At the HSE06 (partly with r²SCAN force constants) + T-matrix and Boltzmann transport level, the point defect P_i in 3C-carborundum [F-43m] (q = +1, without phonon-carrier scattering) (remark: the same calculation in r2SCAN missed its lab check on dopants that give free carriers; the defect's scattering is probably a little low; may not be converged in the phonon mesh; rough, as it's largely extrapolated to long waves; from a small supercell, whose images affect the defect strongly) shows a 300 K lattice thermal conductivity at a defect density of 1E21 cm-3 of 71.0 W/mK.